monoclinic CrCsP2Se7 (space group C2, #5) / DFT (PBE) / largest local magnetic moment (spin contribution): 2.844 μ_B
La2Sn (space group P63/mmc), on the lattice of La2Pb / PBEsol+SOC / density of states N(E) averaged over approximately EF ± 0.2 eV: 1.787 states/eV per atom
wurtzite magnesium telluride, ε_biax = +4.5% in the (10-10) plane, all other strains zero / PET-OMAD-S+D3(BJ) (machine-learned potential) / strain-induced change in total energy: 31.40 meV per atom / average in-plane stress (tensile positive): 3.200 GPa
trigonal C4HfSi3 (space group P3m1, #156), external pressure of 10 GPa / GFN1-xTB (tight binding) (remark: doubtful) / harmonic mean of the directional hole effective masses: 3.596 m₀
trigonal SeTeZn2 (space group P3m1, #156), (11-20) biaxial strain, ε = -1.5% / DFT (PBEsol) (remark: without LO-TO splitting) / highest Γ-point phonon frequency: 223 cm-1
GeInSbTe4, 2D slab / DFT (r2SCAN) (remark: doubtful) / workfunction: 4.32 eV
trigonal Hf3S4Se2 (space group P-3m1, #164), (0001) biaxial strain, ε = +1% / rev-vdW-DF2 / computed bandgap energy: 0.28 eV
HgCd2S2Se (space group P3m1) / PET-OMat-S (machine-learned potential) / lowest optical-branch frequency at the BZ center (negative for an imaginary mode): 27.09 cm-1
tetragonal O6Pb2TaTi (space group P4/mmm, #123), under uniaxial strain of -0.8% in the [110] direction / SCAN (remark: doubtful) / largest local magnetic moment (spin contribution): 0.535 μ_B
tetragonal MoO6Re (space group P4/mmm, #123), (001) biaxial strain, ε = +2.4% / MS2 / density of states N(E) averaged over approximately EF ± 0.2 eV: 0.166 states/eV per atom
cubic scandium monoarsenide (ScAs) (space group Fm-3m, #225), with the lattice vectors of ScSb / DFT (LDA) (remark: without LO-TO splitting) / highest Γ-point phonon frequency: 148 cm-1
hexagonal MoN2Ti (space group P-6m2, #187) / DFT (r2SCAN) / V/N: 9.9 A^3/atom
tetragonal Mn2NiPt (space group P4/mmm, #123) / RPBE (remark: not the ground state; doubtful: it relaxed to a cell whose proportions differ from the given one's by over 8%; without LO-TO splitting) / highest Γ-point phonon frequency: 245 cm-1
gamma′-Co3Ta, external pressure of 5 GPa / DFT (PBEsol) / mean carrier speed at the Fermi energy: 2.793 10⁵ m/s / ΔH relative to R-3m: 4.81 meV per atom
cubic thallium monobromide (TlBr) (space group Fm-3m, #225), with the lattice vectors of TlI / DFT (PBEsol) / Voigt-Reuss-Hill Poisson ratio ν_VRH: 0.249 / longitudinal wave velocity of the polycrystalline aggregate: 1.689 km/s / transverse wave speed cT in a polycrystalline solid: 0.976 km/s / Debye temperature ΘD from the average sound velocity: 93.79 K [lab value: unstrained TlBr (CsCl type, Pm-3m): longitudinal speed of sound 2.139 km/s (single crystal, 300 K, Hill average of single-crystal constants, ultrasonic pulse), transverse speed of sound 1.096 km/s (single crystal, 298 K, Hill average of single-crystal constants, ultrasonic pulse); unstrained TlBr (Pm-3m): Poisson's ratio 0.32, Debye temperature 115 K]
SrLaFeO4 (space group Cmcm) / PBE+U / formation energy from the elements: -2.93 eV/atom
rhombohedral CdS2Zn (space group R3m, #160) / DFT (PBEsol) / V/N: 21.9 A^3/atom
trigonal Al10TiW (space group P312, #149) / DFT (r2SCAN) (remark: doubtful) / density of states N(E) averaged over approximately EF ± 0.4 eV: 0.443 states/eV per atom
rhombohedral AsGaInSb (space group R3m, #160), (0001) biaxial strain, ε = +3.6% / DFT (PBE) / strain along the (0001) plane normal: -1.914 %
hexagonal GePd3Si2Ti3 (space group P-62m, #189) / PET-OMat-S (machine-learned potential) / Voigt–Reuss–Hill shear modulus: 60.57 GPa / E_VRH: 160.8 GPa / c11: 225.9 GPa / c12: 111.8 GPa / c13: 130.7 GPa / c33: 196.1 GPa
tetragonal Al3Pt (space group P4/mmm, #123) / DFT (PBEsol) / density of states N(E) averaged over approximately EF ± 0.2 eV: 0.323 states/eV per atom
monoclinic Cu4HfO8Sn (space group P2/m, #10) / DFT (PBE) / V/N: 11.8 A^3/atom
monoclinic Co2HfPdSi4 (space group Pm, #6) / DFT (PBE) / V/N: 14.0 A^3/atom
monoclinic N4PbSi2 (space group Cc, #9), with the lattice vectors of GeSi2N4 / DFT (PBEsol) / computed min. direct gap: 1.908 eV